DFT results

A Sn-for-Al substitution (next to 6 Al and 6 Co) in hexagonal Al5Co2 (P63/mmc) (site fraction 1/20) was studied in PET-OMat-S (machine-learned potential), where its substitution energy equals 1.9 eV.
A Fe-for-In substitution in cubic indium disilicate (In2Si2O7) (Fd-3m) (site fraction 1/8) was studied in r²SCAN, where its substitution energy equals 0.8 eV.
Within GGA-PBEsol, an Al-for-Sn substitution in rhombohedral Sn2Pd4ScY (R-3m) (site fraction 1/8) (remark: doubtful) is found to have a substitution energy of -0.2 eV.
Within r2SCAN+SOC, a Cl-for-N substitution (site 2 of 7) in monoclinic TiZr5HfN7 (Cm) (site fraction 1/21) (remark: doubtful: it includes the strain energy of another functional's geometry) is found to have a substitution energy of 2.8 eV.
Within r2SCAN+D3(BJ), a La-for-Ti substitution in monoclinic titanium trisulfide (TiS3) (P21/m) (site fraction 1/8) is found to have a substitution energy of -0.2 eV.
A Na-for-Hf substitution in tetragonal Ni2HfSi2 (I4/mmm) (site fraction 1/5) was studied in DFT-LDA (remark: doubtful: it includes the strain energy of another functional's geometry), where its substitution energy equals 2.7 eV.
A N-for-O substitution (next to 2 Ir) in tetragonal Ir2Ca2O7 (I41/amd) (site fraction 1/28) was studied in HSE, where its substitution energy equals 1.9 eV.
A Bi-for-Sn substitution in orthorhombic SnIn3AuSb (Pmm2) (site fraction 1/4) was studied in r2SCAN+D3(BJ) (remark: doubtful: it includes the strain energy of another functional's geometry), where its substitution energy equals -0.1 eV.
Within GGA-PBEsol, a Pb-for-Mo substitution in hexagonal Co12Mo2WTi (P-6m2) (site fraction 1/6) is found to have a substitution energy of 2.7 eV.
A S-for-Te substitution (site 2 of 4) in monoclinic SnPb5Te6 (P2/m) (site fraction 1/12) was studied in PET-OMat-S (machine-learned potential), where its substitution energy equals -0.1 eV.
A Ni-for-Ga substitution (site 1 of 3) in rhombohedral Ga7Te10 (R32) (site fraction 1/14) was studied in r2SCAN+rVV10, where its substitution energy equals 1.9 eV.
Within HSE, a Br-for-C substitution in alpha-yttrium dicarbide (site fraction 1/16) is found to have a substitution energy of 2.6 eV.
A Cs-for-Rb substitution in tetragonal Rb2TeO2F4 (I4/m) (site fraction 1/8) was studied in GGA-PBEsol, where its substitution energy equals -0.1 eV.
Within HSE, a C-for-B substitution (3-fold site) in tetragonal NiYB4 (I4/mmm) (site fraction 1/16) (remark: doubtful: it includes the strain energy of another functional's geometry) is found to have a substitution energy of 0.9 eV.
An I-for-Se substitution (site 2 of 2) in hexagonal zirconium diselenide (ZrSe2) (P63/mmc) (site fraction 1/24) was studied in SOGGA11 (remark: doubtful: it includes the strain energy of another functional's geometry), where its substitution energy equals 0.1 eV.
A Sb-for-Bi substitution in monoclinic BiSnAg2Te4 (P2/m) (site fraction 1/4) was studied in r2SCAN+SOC (remark: doubtful: it includes the strain energy of another functional's geometry), where its substitution energy equals 0.1 eV.
A Nb-for-Cr substitution in tetragonal Mn3CrV4 (P4/mmm) (site fraction 1/4) was studied in r2SCAN+rVV10, where its substitution energy equals 0.9 eV.
Within MACE-MPA-0 (machine-learned potential), a Bi-for-Sn substitution (next to 2 Ge and 2 Sn) in orthorhombic Si2GeSn (Pmm2) (site fraction 1/8) is found to have a substitution energy of 0.4 eV.
An As-for-Co substitution in trigonal AlCo2Si2 (P-3m1) (site fraction 1/12) was studied in TM (remark: doubtful: it includes the strain energy of another functional's geometry), where its substitution energy equals 3.7 eV.
A Te-for-S substitution (site 3 of 5) in monoclinic Zn7MgS5Se3 (Cm) (site fraction 1/10) was studied in HSE (remark: doubtful: it includes the strain energy of another functional's geometry), where its substitution energy equals 1.0 eV.
A S-for-Se substitution in tetragonal Cu2Sc2Sr3O5Se2 (I4/mmm) (site fraction 1/4) was studied in optPBE-vdW (remark: doubtful: it includes the strain energy of another functional's geometry), where its substitution energy equals -0.4 eV.
Within mBEEF, a Br-for-S substitution (site 2 of 2) in triclinic Y6As2PS3 (P-1) (site fraction 1/9) (remark: doubtful: it includes the strain energy of another functional's geometry) is found to have a substitution energy of 2.2 eV.
A Zr-for-Cd substitution in cubic cadmium selenide (CdSe) (Fm-3m) (site fraction 1/27) was studied in r2SCAN+rVV10+SOC, where its substitution energy equals -2.1 eV.
Within GGA-PBEsol, a Ge-for-As substitution in tetragonal gallium arsenide (GaAs) (P42/mnm) (site fraction 1/16) is found to have a substitution energy of 1.1 eV.